DFT results

We ran DFT-r2SCAN on AgMgDy (space group P-62m, #189) and found that its shear modulus is 19.0 GPa, its Young's modulus is 51.8 GPa, its Poisson ratio is 0.36, its density is 7.03 g/cm³, its hydrostatic bulk modulus is 63.0 GPa and its universal anisotropy index is 2.6. When Pt4MnLa2Si3 (space group P-4m2, #115) is calculated with DFT-r2SCAN, the shear modulus is 46.5 GPa, the Young's modulus is 126 GPa, the Poisson ratio is 0.35, the density is 10.7 g/cm³, the hydrostatic bulk modulus is 143 GPa and the universal anisotropy index is 1.0.